Computed values

MoReAl$_2$ (P4mm, No. 99) was studied in PBE, where its formation energy from the elements equals -0.29 eV/atom.
Within r²SCAN+rVV10, Li$_2$BiO$_2$I (Pmm2, No. 25) is found to have a formation energy from the elements of -1.51 eV/atom.
Within r²SCAN+rVV10, CsI4 (I4/mmm) is found to have a formation energy from the elements of -0.65 eV/atom.
Within r²SCANh, Lu$_2$AgTaO$_6$ (R3, No. 146) is found to have a formation energy from the elements of -3.06 eV/atom.
BaCr2Sb2 (I4/mmm) was studied in r²SCAN+rVV10, where its formation energy from the elements equals -0.51 eV/atom.
AgGaI$_4$ (P2$_1$/c, No. 14) was studied in r²SCAN+rVV10, where its formation energy from the elements equals -0.47 eV/atom.
Zr2In (Cmmm) was studied in r2SCAN, where its formation energy from the elements equals -0.30 eV/atom.
Within r2SCAN, VBrCl2 (C2/m) is found to have a formation energy from the elements of -1.48 eV/atom.
Zr3Be4Si2 (P-62m) was studied in r2SCAN, where its formation energy from the elements equals -0.61 eV/atom.
Within r2SCAN, PbEu$_2$SnTe$_4$ (P4/mmm, No. 123) is found to have a formation energy from the elements of -1.17 eV/atom.
Pb$_2$(SO$_4$)(S$_2$O$_3$) (Cm, No. 8) was studied in PBE, where its formation energy from the elements equals -1.22 eV/atom.
Hf$_5$CuSb$_3$ (P6$_3$/mcm, No. 193) was studied in r2SCAN, where its formation energy from the elements equals -0.55 eV/atom.
Within r2SCAN, Y$_3$Np$_2$Au$_2$In$_4$ (Pbam, No. 55) is found to have a formation energy from the elements of -0.67 eV/atom.
Within r2SCAN, ordered Cs$_{0.5}$K$_{0.5}$Bi$_2$ (P$\bar{6}$m2, No. 187) is found to have a formation energy from the elements of -0.33 eV/atom.
GaZn4AsS4 (I-4, tetragonal) was studied in r2SCAN, where its formation energy from the elements equals -0.78 eV/atom.
NiS2 (P21/c) was studied in PBE, where its formation energy from the elements equals -0.27 eV/atom. When NiS2 (phase not stated) is measured, the formation enthalpy is -140 kJ/mol (298 K, from rhombic sulfur).
HfAs$_2$O$_6$F$_2$ (P$\bar{3}$, No. 147) was studied in r2SCAN, where its formation energy from the elements equals -2.23 eV/atom.
Within PBEsol, Ba2TaIrSe6 (P-3m1) is found to have a formation energy from the elements of -1.16 eV/atom.
Within r²SCAN+U+rVV10, Mn$_2$Ge$_3$O$_8$ (C2/m, No. 12) is found to have a formation energy from the elements of -1.98 eV/atom.
Na$_5$Sc$_3$Mo$_2$O$_{10}$ (C2/m, No. 12) was studied in r2SCAN, where its formation energy from the elements equals -2.60 eV/atom.
Within r2SCAN, SrVN$_2$ (P4/nmm, No. 129) is found to have a formation energy from the elements of -1.26 eV/atom.
LiH$_5$TeO$_6$ (P1, No. 1) was studied in r2SCAN, where its formation energy from the elements equals -1.20 eV/atom.
LaPt$_4$B (P6/mmm, No. 191) was studied in PBE, where its formation energy from the elements equals -0.81 eV/atom.
Pb$_2$Mn$_2$O$_5$ (Pnma, No. 62) was studied in r²SCAN+U, where its formation energy from the elements equals -1.66 eV/atom.